Task: estimate the HSE06 on r²SCAN geometries result for an O atom (neighbours Ga at 1.85 Å (which has 3 O), Zn at 1.95 Å (4 O), In at 2.08 Å (5 O); 3.04 Å from the defect) at an O vacancy with one H 2.2 Å away (charge 0; as H on metal; the missing O was bonded to 2 In and 1 Ga; the metals nearest to the vacant site are Ga at 1.7 Å, In at 2.0 Å, In at 2.4 Å, Ga at 3.4 Å and Zn at 3.5 Å) in amorphous In-Ga-Zn-O (In:Ga:Zn = 3:1:2) (remark: not checked against measurements; a learned potential made the glass; this form is never the stable one in HSE06).
Answer: Fermi contact coupling A_iso of ¹⁷O -54.1 MHz, smallest-magnitude ¹⁷O A-tensor principal component -45.0 MHz, ¹⁷O HFC tensor principal value of intermediate magnitude -45.6 MHz and ¹⁷O hyperfine principal value (largest in magnitude) -71.7 MHz